Simulation summary

According to PET-OMat-S (machine-learned potential), PdNiGe2 (space group Pmc2_1) has a ΔHf of -0.36 eV atom⁻¹.

At the r2SCAN level, aluminum-site mercury (next to 8 Al, 3 Nb and 1 Ta) in TaNbAl6 (space group C2/m) (1 in 18) shows a density of states N(E) averaged over approximately EF ± 0.4 eV of 0.204 states/eV per atom.

According to MACE-MPA-0 (machine-learned potential), Co2Cu (space group P-3m1) (remark: without LO-TO splitting) has a highest phonon wavenumber at q = 0 (without LO–TO splitting) of 246 1/cm.

At the LDA level, a neutral antimony-site vacancy (next to 4 Ga) in Ga2AlSb3 (space group I-4m2) (under -1% of biaxial strain in the (001) plane, 30-atom cell) (remark: doubtful) shows a total magnetic moment per cell of 0.000 μB and a maximum spin magnetic moment on a single atom of 0.000 μB.

At the PBE level, neutral interstitial bromine in SrHBr (space group P4/nmm) (24-atom cell) (remark: doubtful: a label or description may not fit the structure that was computed) shows a total magnetic moment per cell of 1 μB and a maximum spin magnetic moment on a single atom of 0.054 μB.

At the PET-MAD-S 1.6 (machine-learned potential) level, In4B2P3As3 (space group Cm) shows a bulk modulus of 77 GPa.

According to PBE, Sn2GeSi3N8 (space group Pm) has a lattice parameter a of 8.074 Å, a cell parameter along the b axis of 3.117 Å and a unit-cell edge length c of 8.078 Å.

At the PBEsol level, indium-site magnesium in In2GaAlO6 (space group P-6m2) (25% Mg) shows a calculated widest gap in the density of states around EF of 1.573 eV and a calculated electronic gap between occupied and empty levels of 0.000 eV.

At the r2SCAN level, K6Au2Si3Ge5 (space group Pm) shows an atomic volume of 29.9 Å³/atom.

According to PBE, InSb3Se2Te4 (space group Cm) has an atomic volume of 32.6 Å³/atom.

According to PBEsol, AgBP2S6 (space group C2) has a hole eff. mass (directional harmonic avg.) of 0.883 m₀.

At the PBE level, Sr2CaMgF8 (space group I4/mmm) shows a ΔHf of -3.73 eV atom⁻¹.

According to PBE0@PBE, the (010) surface of Ga2AlAs3 (space group Imm2) (12.1 Å film) has a calculated lowest direct band-gap energy E_dir of 2.690 eV.

At the PBE level, a neutral tantalum-site vacancy in ZrTaC2 (space group P4/mmm) (32-atom cell) shows a density of states N(E) averaged over approximately EF ± 0.4 eV of 0.235 states/eV per atom.

At the LDA level, the MoCu2Al(110) surface (space group P4/mmm) (7.9 Å film) shows a calculated bandgap of 0.00 eV.

At the LDA level, a film, in (100) orientation, of ZrAl3 (about 8 Å thick) shows a calculated bandgap of 0.00 eV.

According to PBE, K2PbSiTe4 (space group C2/m) has a ΔHf of -0.41 eV atom⁻¹.

At the LDA level, the MnCuZn2(110) surface (space group P4/mmm) (5.8 Å film) shows a total magnetic moment per atom of 0.78 μ_B/atom.

At the PBE+D3(BJ) level, a free-standing 2D crystal of InGaS2 (space group R3m) (3 layers) shows a hole eff. mass (directional harmonic avg.) of 3.104 m₀.

According to PBEsol, ZrTiRe4 (space group P6_3mc) has an atomic volume of 16.5 Å³/atom.

According to PBEsol, the Mo2GeSi3(010) surface (space group Amm2) (6.8 Å film) has a surface energy per unit area of 2.27 J m-2.

According to WC, the CdZnSeTe(11-20) surface (space group R3m) (8.6 Å film) (remark: doubtful: it includes the strain energy of another functional's geometry) has a surface energy per unit area of 0.32 J m-2.

According to LDA, the Al2PAs(11-20) surface (space group R3m) (4.0 Å film) (remark: doubtful: it includes the strain energy of another functional's geometry) has a surface energy per unit area of 0.81 J m-2.

At the PBE level, PbGeSSe (space group Pmn2_1) shows a ΔHf of -0.39 eV atom⁻¹.